First-principles data

The (11-20) surface of Nb4AlC2P (P-6m2) (4.8 Å film) was studied in SevenNet-0 (machine-learned potential), where its surface energy γ equals 2.16 J/m^2.
Within GGA-PBEsol, the (10$\bar{1}$0) surface plane of alpha-UO$_3$ (P$\bar{3}$m1, no. 164) (film 9.8 angstroms in thickness) is found to have a surface energy γ of 0.68 J/m^2.
The (1 0 0) surface plane of tetragonal barium copper silicide (BaCuSi) (P4/nmm, no. 129) (film 4.2 angstroms in thickness) was studied in HSE12+SOC (remark: doubtful: it includes the strain energy of another functional's geometry), where its surface energy γ equals 0.72 J/m^2.
Within MACE-MPA-0 (machine-learned potential), the (11$\bar{2}$0) surface plane of hexagonal vanadium molybdenum chromium nitride (VMo$_2$CrN$_4$) (P$\bar{6}$m2, no. 187) (film 6.9 angstroms in thickness) is found to have a surface energy γ of 2.03 J/m^2.